DFT results

MACE-MPA-0 (machine-learned potential) predicts that CsTe2Se6 (R-3m) has a c44 of 2.22 GPa, a polycrystalline Poisson's ratio ν (Hill average) of 0.400, a speed of sound (longitudinal, polycrystalline) of 2.314 km/s, a transverse wave speed c_T in a polycrystalline solid of 0.944 km/s and a Debye temperature from elastic constants of 96.33 K.